- gas-phase dissociative ionization e⁻ + BMe(OtBu) → B(OtBu) + CH3⁺ + 2 e⁻: r2SCAN-D4//ωB97X-D3(BJ) (remark: not checked against measurements) thermochemical threshold at 0 K 12.65 eV
- Ru(dmbd)(CO)3 adsorbed on Ru(0001) precovered with 7.5 O per nm², 1.59 nm² cell, dmbd: 2,3-dimethylbutadiene: rev-vdW-DF2 (remark: an adsorbed state may be short-lived) shortest Ru-Ru bond length at the adsorbate/surface interface 2.62 angstrom, minimum bond length from adsorbed-species carbon to surface ruthenium 2.08 angstrom, minimum bond length from adsorbed-species oxygen to surface ruthenium 2.27 angstrom, maximum Ru-C bond length within the adsorbate 2.32 angstrom, max. C-C bond length (adsorbate) 1.51 angstrom, Ru–O bond length in the adsorbate 2.27 angstrom
- clean Cu(111), one impact of a neutral 5 eV F atom, incident along the normal, aimed at a point 0.1 Å from the highest Cu atom, on a line that passes 0.10 Å from Cu at the top and 1.36 Å from Cu 2.1 Å below the top, slab at 0 K, at the moment of the greatest force on the projectile: DFT-r2SCAN (remark: not checked against measurements; one trajectory, not a mean) potential energy referenced to the undisturbed surface and a distant projectile 3.44 eV
- Ti2Cu (space group I4/mmm), r2SCAN structure: LAK + Boltzmann transport with a constant mean free path (remark: not checked against measurements) Δρ⊥/ρ0 (orbital, averaged over three axes, Bλ = 100 T·nm) 0.58 %, Δρ⊥/ρ0 (orbital, averaged over three axes, Bλ = 1000 T·nm) 24 %, longitudinal orbital MR (three-axis average, field × mean free path = 100 T nm) 0.39 %, longitudinal orbital MR (three-axis average, field × mean free path = 1000 T nm) 13 %
- C (space group Fd-3m), divacancy (V2) (V(C)–V(C)), charge +1, spin 1/2, about Cs symmetry, nucleus: C with 4 C at 1.54 to 1.56 Å, 2.43 Å from the atom with the most spin, mean of 2 alike, the lower in isotropic coupling's size of 2 such: DFT-HSE06 (remark: may be spin-contaminated) principal ¹³C hyperfine coupling constant of smallest magnitude 18.7 MHz, intermediate-magnitude principal value of the ¹³C hyperfine tensor 18.9 MHz, A(¹³C) principal value (largest in magnitude) 28.0 MHz, core-polarization contribution to the ¹³C isotropic hyperfine coupling constant -2.89 MHz
- ZnO(10-10) (wurtzite, clean surface), adsorbed product of the step MoO2Cl* → MoO2* + Cl* (earlier: MoO2Cl2 dissociates at its bond to Cl), coverage 0.75 per nm²: r2SCAN on r2SCAN+rVV10 geometries (remark: the product may have lower forms) vacuum-level shift upon adsorption (vs. the adsorbate-free surface) 0.84 eV
- gaseous InMeBr2, name: dibromo(methyl)indium: ωB97M-V//ωB97X-D3(BJ) (remark: not checked against measurements) vertical IE 10.21 eV, IE_ad 9.54 eV, EA_vert 0.26 eV, adiabatic electron affinity 1.66 eV, VDE of the anion 2.65 eV
- In-Ga-Zn oxide (amorphous, 1:1:4 metal atomic ratio), O atom (neighbours Zn at 2.01 Å (which has 4 O), Zn at 2.02 Å (4 O), Zn at 2.05 Å (4 O), Zn at 2.07 Å (4 O); 1.93 Å from the defect) at an O vacancy (charge +2; the missing O was bonded to 4 Zn; nearest metals Zn at 2.0 Å, Zn at 2.1 Å, Zn at 2.2 Å, Zn at 2.8 Å and Zn at 3.3 Å): HSE06 ΔSCF on r2SCAN geometries (remark: not checked against measurements; a learned potential made the glass; without the cell's charged background, about 0.2 eV higher per unit of positive charge) oxygen 1s core-level binding energy minus its mean value in the film without defects -0.08 eV
- methyl-functionalized amorphous SiO2 (model of SiOCH) with 2.8 Si-CH3/nm² and 1.4 OH/nm², reaction O-H* + TiBr4 → O-TiBr3* + HBr at a full inhibitor layer of (dimethylamino)trimethylsilane (bound by SiMe3(NMe2) + H* → SiC3H9* + C2H7N; 0.7 per nm²), 1.45 nm² cell, gas at 10 Pa: transition-state theory on optB88-vdW//r2SCAN+rVV10 (remark: not checked against measurements; one patch of a glass that a learned potential made; the slab may have a lower form; with estimated vibrations) log10(r_net / s⁻¹) per site at 250 °C, competing reactions neglected -2.9, log10(r_net / s⁻¹) per site at 400 °C, competing reactions neglected -2.3, log10(r_net / s⁻¹) per site at 550 °C, competing reactions neglected -1.8
- β-Si3N4 (space group P63/m), germanium dopant on a silicon site (Ge(Si)): DD-RSH-CAM trap level Et − Ev (-2/0) 5.55 eV, trap depth Ec − Et (-2/0) 1.34 eV
- amorphous InGaZnO4 with a low mass density of 5.53 g cm⁻³, O atom (bonded to 3 In and 1 Zn; 2.37 Å from the defect) at an O vacancy holding one H (charge +1; as H on metal; the missing O was bonded to 3 In and 1 Ga; nearest metals Ga at 1.9 Å, In at 2.3 Å, In at 2.4 Å, In at 2.5 Å and In at 3.0 Å): DFT-r2SCAN (remark: not checked against measurements; a learned potential made the glass; without the cell's charged background, about 0.2 eV higher per unit of positive charge; with the core hole its sign may differ) initial-state O 1s core-level binding energy shift relative to the O average in the defect-free film 0.28 eV, defect-induced initial-state shift in the O 1s binding energy of the same atom 0.51 eV
- a-Al2O3 with a surface OH coverage of 7.2 per nm², reaction [CH3S]* + MoCl5 → Cl* + [CH3S]MoCl4 at a full inhibitor layer of methanethiol (bound by MeSH + OH* → CH3S* + H2O; 4.5 per nm²), less one molecule per cell,, 1.11 nm² cell, gas at 10 Pa: transition-state theory on optB88-vdW//r2SCAN+rVV10 (remark: not checked against measurements; an unconfirmed saddle; one patch of a glass that a learned potential made; the slab has a lower form; with estimated vibrations) Arrhenius activation energy referenced to the adsorbed state at 400 °C 0.43 eV, lg(k/s⁻¹) for the reaction starting from the adsorbed state, 400 °C 10.0, log10(k_rev/s⁻¹) at 400 °C 9.5, lg of the reactive collision probability at the surface at 400 °C 0.0
- Pt adatom on the Si-terminated (001) surface of I4/mmm Pt2Si, ideal cut, lowest-energy termination: RPBE (remark: not checked against measurements; this ideal face wouldn't be stable in equilibrium) E_form^eff (T = 300 °C, vs. bulk crystal at exact stoichiometry) 0.62 eV
- gaseous SiH(OEt), name: ethoxohydridosilicon: B2GP-PLYP-D3(BJ)//ωB97X-D3(BJ) (remark: not checked against measurements) vertical IE 8.76 eV, IE_ad 8.16 eV, EA_vert 0.12 eV, adiabatic electron affinity 0.30 eV, VDE of the anion 0.42 eV
- aqueous half-reaction [RuO2F2(OH)]⁻ + H2O + 2 H⁺ + 2 e⁻ ⇌ [RuF2(OH)3(H2O)]⁻: ωB97M-V/C-PCM//B3LYP-D4 with no outer waters (remark: the same calculation in ωB97M-V/SMD missed its lab check) standard redox potential (vs. SHE) 1.20 V
- oxygen vacancy (V_O) close to the interface between amorphous Al2O3 and amorphous InGaZnO4, 2.4 Å into the amorphous InGaZnO4 from interface 1, total charge +1, reaction: H in the O vacancy → the vacancy + H on a nearby anion: DFT-r2SCAN (remark: one path at one site in one model; the products have a lower arrangement; not checked against measurements) ETS − EFS 0.94 eV
- 3C-SiC (space group F-43m), Au on Si's site, neutral, 3 unpaired electrons: DFT-HSE06 (remark: from a small supercell, whose images affect the defect strongly) direction-independent on-site spring constant k of gold 13.2 eV/Å²
- WF6 on AlN(0001) terminated by a 3:1 mix of NH2 and NH3 on the top Al atoms, coverage 1.00 per nm², intact: r2SCAN+rVV10 (remark: the gap nearly closes, so it's sensitive to the cell and method; the slab has an unscreened polarization field) adsorbate net charge from Bader analysis -0.08 e, vacuum-level change caused by the adsorbate 0.18 eV
- wurtzite GaN (space group P63mc), Na on Ga's site, charge 0, spin 1, about Cs symmetry: DFT-HSE06 summed spin population Σρ(Ga) -0.04 electrons, summed spin population Σρ(N) 1.99 electrons, summed spin population Σρ(Na) 0.05 electrons
- clean Ir(111), N atom (in C2H6N; bonded to 2 C, and to 2 Ir of the surface) of the adsorbed product of the step Hf(NMe2)4 → Hf(NMe2)3* + NMe2*, coverage 0.98 per nm²: PBEsol ΔSCF on r2SCAN+rVV10 geometries (remark: its lab check passed, but had no case like this; the product may have lower forms) BE(N 1s) relative to the Fermi edge with single-line experimental calibration 398.92 eV
- Ta(NH)F3 adsorbed on N-terminated ε-TaN(10-11): optB88-vdW//rev-vdW-DF2 (remark: the same calculation in rev-vdW-DF2 missed its lab check) formation energy referenced to solid Ta and gas-phase HF, NH3 and H2 -7.76 eV
- homolytic cleavage of the Ba–S bond in gaseous BaS: B2GP-PLYP-D3(BJ)//ωB97X-D3(BJ) (remark: not checked against measurements) dissociation energy at 0 K 4.42 eV
- self-trapped-hole peroxide state (q = +2) in a-In-Ga-Zn-O with In:Ga:Zn = 1:1:2, charge +2, as a peroxide ion, with O bonded to Ga at 2.00 Å, In at 2.22 Å, In at 2.53 Å, and O bonded to In at 2.13 Å, In at 2.24 Å: DFT-r2SCAN (remark: a learned potential made the glass; the holes would rather be in the valence band) bond distance R_O–O 1.555 angstrom, highest harmonic frequency from a partial Hessian of the defect atoms only 808 cm⁻¹, mean Bader atomic charge QB of the specified O atoms -0.71 e
- freestanding ZrO2 thin film with (111) surfaces and 5 cation layers derived from the cubic P-43m structure, bare, held to its symmetry: r2SCAN+rVV10 (remark: not checked against measurements; keeps its phase only while its symmetry is held) ⟨dM–O⟩ for μ_3-O at the higher-E_vac surface 2.23 angstrom, ⟨q_Bader⟩ of O bound to 3 cations at the higher-E_vac surface -1.35 e, ⟨dM–O⟩ for μ_4-O at the higher-E_vac surface 2.20 angstrom, ⟨q_Bader⟩ of O bound to 4 cations at the higher-E_vac surface -1.34 e